Calculated properties

1. K (Im-3m), (211) slab: DFT-r2SCAN (remark: perhaps lowered by a distortion) surface energy 0.13 J/m2 [experiment: K (bcc, Im-3m): mean surface energy = 0.149 J/m²]
2. ZrFe3Ge2 (P6_3/mmc): DFT-r2SCAN density 7.66 g/cm³, energy above competing phases 38 meV/atom, cohesive energy 4.88 eV/atom, states at Fermi level 0.58 per eV per atom
3. Mg5CdS6 (P31m): DFT-r2SCAN formation energy -1.51 eV/atom
4. Ni5S8 (F-43m), (211) slab, without spin polarization: DFT-PBEsol surface energy 0.63 J/m2